* CsK2Au3Bi2 (space group P63/mmc): r2SCAN+rVV10 volume 33 Å³ per atom
* gamma-lithium thiophosphate: GGA-PBE calculated least direct gap 2.77 eV
* Ba3Er4O9 (space group #146): r²SCAN (remark: 4f moments left out) net moment 0.0 μB per atom
* TiMnSb (space group F-43m): r²SCAN density 6.28 g/cm³, cohesive energy 3.76 eV/atom, states at Fermi level 0.268 per eV per atom
* CsNa2Zn3Sb3 (space group #189): HSEsol energy of formation -0.3 eV per atom
* RuSbAs (space group Pmn21): r²SCAN energy of formation -0.3 eV per atom
* Ba2PBr (space group P63/mmc): DD-RSH-CAM with spin-orbit coupling calculated band gap 2.5 eV
* Sr2PbTeO6 (space group #12): DD-r2SCANH with spin-orbit coupling excess of the least direct gap over the band gap by DD-r2SCANH 0.73 eV
* Cs2NaCuSe6 (space group #5): r2SCAN+rVV10 density 4.45 g/cm³, cohesive energy 2.99 eV/atom
* Ni2MnSe3 (space group #194): r2SCAN+rVV10 largest atomic moment 4.20 μB, magnetisation 0.00 T, lead of parallel spins over the best other order -95 meV per magnetic atom
* Sr3Sb2O8 (space group #166): r²SCAN net moment 0.0 μB per atom
* LaTaO4 (space group I41/a): HSE06 with spin-orbit coupling excess of the least direct gap over the band gap with spin-orbit coupling in HSE06 0.19 eV
* HfWS (space group #129): r2SCAN+rVV10 density 12.59 g/cm³, energy above competing phases 223 meV/atom, cohesive energy 6.99 eV/atom, states at Fermi level 0.27 per eV per atom
* PbSbO2Br (space group #63): r2SCAN+rVV10 bulk modulus 56 GPa
* Se2Br (space group #8): r2SCAN+D4 energy of formation 0.0 eV per atom
* GaPH3Cl3 (space group #186): r2SCAN+D4 density 2.08 g/cm³, energy above competing phases -39 meV/atom